According to DFT (PBEsol), tetragonal Ruddlesden-Popper Hf2Sr3O7 (-1% strain applied along the [110] axis) has a mean electron effective mass of 0.49 m_e.
At the DFT (PBEsol) level, ScGa3O6 (Cm) (-3.6% biaxial strain parallel to (001)) shows a mean electron effective mass of 0.32 m_e.
According to DFT (PBE), MgPb4S3Se2 (Cm) has a mean electron effective mass of 0.23 m_e.
At the DFT (PBEsol) level, Ge2SSe (P21/m) (-2.4% uniaxial strain along [100]) shows a mean electron effective mass of 0.24 m_e.
At the DFT-LDA level, a freestanding sheet of TlI (biaxially strained in plane by +1%) shows a mean electron effective mass of 0.22 m_e.
According to DFT (PBE), Pb2HfTiO6 (Pmm2) (+2.4% biaxial strain in the (100) plane, other dimensions held) (remark: doubtful) has a mean electron effective mass of 1.37 m_e.
At the SCAN level, Sn2AgIrHf2 (R3m) (+1.6% strain applied along the [1-100] axis) (remark: doubtful) shows a mean electron effective mass of 0.44 m_e.
According to DFT (PBE), AlGa5N6 (Cm) ((001) plane strained biaxially by +2.4%, remaining dimensions unchanged) has a mean electron effective mass of 0.16 m_e.
According to DFT (PBEsol), Zn3HgS3Se (P3m1) (+3% strain applied along the [1-100] axis) has a mean electron effective mass of 0.11 m_e.
At the PBEsol+D3(BJ) level, Li4SrN2 (I41/amd) (-1.5% biaxial strain in the (001) plane, other dimensions held) shows a mean electron effective mass of 0.27 m_e.
At the DFT (PBE) level, HAlO2 (Pa-3) (+1.6% strain applied along the [001] axis) shows a mean electron effective mass of 0.37 m_e.
At the GLLB-SC level, ordered Ga0.5Al0.5P (R3m) (constrained to the GaAlAs2 lattice) shows a mean electron effective mass of 0.13 m_e.
At the r2SCAN meta-GGA level, Zr2Pb3O7 (I4/mmm) shows a mean electron effective mass of 0.43 m_e.
According to GLLB-SC, Ta2O5 (Cmmm) (+1.6% strain applied along the [100] axis) (remark: doubtful) has a mean electron effective mass of 0.54 m_e.
According to LDA (VWN), cubic perovskite TiMgO3 has a mean electron effective mass of 0.31 m_e.
According to PBE+D3(BJ), AlBN2 (P-6m2) has a mean electron effective mass of 1.47 m_e.
At the DFT (PBEsol) level, ZnCd3Te2Se2 (Cmm2) (+0.5% biaxial strain parallel to (010)) shows a mean electron effective mass of 0.04 m_e.
According to DFT (PBEsol), Bi2Ba2O2Se3 (C2/m) (+1.5% strain applied along the [010] axis) has a mean electron effective mass of 0.32 m_e.
According to AM05, Mg4SSe2Te (P3m1) has a mean electron effective mass of 0.22 m_e.
At the DFT (PBEsol) level, NbBiO4 (Cmmm) shows a mean electron effective mass of 0.52 m_e.
According to r2SCAN meta-GGA, AlTlH4 (I4/mcm) (remark: doubtful: the gap is so narrow that the bands may be inverted) has a mean electron effective mass of 0.26 m_e.
According to DFT (PBE), Mo2AlAgO8 (P2) (remark: doubtful) has a mean electron effective mass of 3.52 m_e.
According to GLLB-SC, SnSi5C6 (P3m1) (+1.2% biaxial strain parallel to (0001)) has a mean electron effective mass of 0.48 m_e.
At the r2SCAN meta-GGA level, Ba2TiSnO6 (P4/mmm) (+4.5% uniaxial strain along [110], other dimensions held) (remark: doubtful) shows a mean electron effective mass of 0.77 m_e.
At the DFT-LDA level, B12PbSn (P4/mmm) (remark: doubtful) shows a mean electron effective mass of 0.26 m_e.
At the DFT-LDA level, AsI3 (R-3) (uniaxial [1-100] strain of +2%, laterally clamped) shows a mean electron effective mass of 0.74 m_e.
According to r2SCAN+D3(BJ), GaCa6N5 (P63/mcm) has a mean electron effective mass of 0.38 m_e.
At the SCAN level, ordered Mg0.2Zn0.8O (I-4m2) (5 GPa) shows a mean electron effective mass of 0.23 m_e.
At the PBE+D3(BJ) level, PtHfS2Se2 (P2/m) (remark: doubtful) shows a mean electron effective mass of 0.46 m_e.
At the DFT (PBEsol) level, Ba2ZrTiO6 (P4/mmm) (+0.5% biaxial strain in the (100) plane) (remark: doubtful) shows a mean electron effective mass of 0.66 m_e.
According to DFT (PBE), SnGe5N8 (R-3m) has a mean electron effective mass of 0.15 m_e.
At the rev-vdW-DF2 level, Ge8S2Se5Te (Pm) (+2% strain applied along the [100] axis) shows a mean electron effective mass of 0.26 m_e.